Simulation summary

PET-OMat-S (machine-learned potential) predicts that Al<sub>5</sub>PtPd<sub>2</sub> (I4/mmm, #139) (lattice parameters set to Al<sub>5</sub>PtNi<sub>2</sub> values) has a shear modulus (Hill average) of 63.46 GPa, a Young's modulus (Hill average) of 173.5 GPa, an elastic constant C11 of 294.2 GPa, an elastic constant C12 of 164.3 GPa, an elastic constant C13 of 198.2 GPa and an elastic constant C33 of 254.2 GPa.
SevenNet-0 (machine-learned potential) predicts that WSn<sub>3</sub>S<sub>5</sub>Se<sub>3</sub> (Cm, #8) has a shear modulus (Hill average) of 14.40 GPa, a Young's modulus (Hill average) of 36.75 GPa, a Poisson's ratio (Hill average) of 0.276, a longitudinal speed of sound in a polycrystal of 2.997 km/s, a transverse speed of sound in a polycrystal of 1.668 km/s and an elastic Debye temperature of 189.0 K.
SevenNet-l3i5 (machine-learned potential) gives Zr3VIn2C2 (P3m1) a shear modulus (Hill average) of 46.29 GPa, a Young's modulus (Hill average) of 122.1 GPa, an elastic constant C11 of 189.9 GPa, an elastic constant C12 of 87.51 GPa, an elastic constant C13 of 71.56 GPa and an elastic constant C33 of 171.7 GPa.
PET-OMat-S (machine-learned potential) predicts that Cr<sub>4</sub>Ga (I4/m, #87) has a shear modulus (Hill average) of 96.42 GPa, a Young's modulus (Hill average) of 248.6 GPa, an elastic constant C11 of 314.2 GPa, an elastic constant C12 of 129.5 GPa, an elastic constant C13 of 138.8 GPa and an elastic constant C33 of 324.3 GPa.
PET-OMat-S (machine-learned potential) gives HfNiGe (P-62m, #189) a shear modulus (Hill average) of 60.73 GPa, a Young's modulus (Hill average) of 161.0 GPa, an energy relative to the Pnma structure of 55.62 meV/atom, a Poisson's ratio (Hill average) of 0.325, a longitudinal speed of sound in a polycrystal of 4.593 km/s and a transverse speed of sound in a polycrystal of 2.338 km/s.
Experimentally, Ar (solid, Fm-3m) has a shear modulus of 1 GPa (76.8 K, Hill average of single-crystal elastic constants) and a Young's modulus of 2.6 GPa (76.8 K, Hill average of single-crystal elastic constants). r²SCAN+D3(BJ) predicts that hcp argon has a shear modulus (Hill average) of 1.90 GPa, a Young's modulus (Hill average) of 4.74 GPa, an elastic constant C11 of 5.89 GPa, an elastic constant C12 of 2.21 GPa and an elastic constant C13 of 1.36 GPa.
MACE-MPA-0 (machine-learned potential) gives TiTe<sub>5</sub> (Cmmm, #65) a shear modulus (Hill average) of 15.67 GPa, a Young's modulus (Hill average) of 41.89 GPa, a Poisson's ratio (Hill average) of 0.336, a longitudinal speed of sound in a polycrystal of 3.161 km/s, a transverse speed of sound in a polycrystal of 1.570 km/s and an elastic Debye temperature of 169.1 K.
SevenNet-0 (machine-learned potential) gives BaBiAsO<sub>6</sub> (P312, #149) a shear modulus (Hill average) of 33.60 GPa, a Young's modulus (Hill average) of 88.11 GPa, an elastic constant C11 of 164.6 GPa, an elastic constant C12 of 82.57 GPa, an elastic constant C13 of 43.79 GPa and an elastic constant C33 of 86.30 GPa.